According to transition-state theory on optB88-vdW//r2SCAN+rVV10, the reaction Mo(CO)6 → Mo(CO)5* + CO at a full inhibitor layer of octylphosphonic acid (bound by OctPO3H2 + OH* → PC8H18O3* + H2O; 4.1 per nm²) on a-SiO2 with a surface OH coverage of 4.1 per nm² (A = 1.45 nm², P = 10 Pa) (remark: not checked against measurements; from a constrained structure, not a true saddle; one patch of a glass that a learned potential made; the slab has a lower form; with estimated vibrations) has a log10 k_fwd (k_fwd in s⁻¹, adsorbed reactant) at 250 °C of -48.0. According to transition-state theory on optB88-vdW//r2SCAN+rVV10, the reaction HfCl4 → HfCl3* + Cl* at a full inhibitor layer of FC6H4NH2 (bound by FC6H4NH2 + OH* → C6H5NF* + H2O; 3.3 per nm²) on amorphous HfO2 with 6.7 OH per nm² (1.19 nm² cell, gas at 10 Pa) (remark: not checked against measurements; from a constrained structure, not a true saddle; one patch of a glass that a learned potential made; the top may be a constrained point on the way into the layer; the top of the way in, as none of the reaction's own was located; with estimated vibrations) has a log10 k_fwd (k_fwd in s⁻¹, adsorbed reactant) at 250 °C of 3.6. At the transition-state theory on optB88-vdW//r2SCAN+rVV10 level, the reaction Mo(cht)(CO)3 → C10H7MoO3* + H* (by C-H scission; Mo(cht)(CO)3 = tricarbonyl(cycloheptatriene)molybdenum) at a full inhibitor layer of pyridine (bound by pyridine → C5H4N* + ½ H2; 4.7 per nm²) on bare (110) face of tungsten (A = 1.48 nm², P = 10 Pa) (remark: not checked against measurements; the inhibitors move aside, over an unknown barrier; the reference layer relaxed to a lower form; with estimated vibrations) shows a log10 k_fwd (k_fwd in s⁻¹, adsorbed reactant) at 250 °C of -16.5.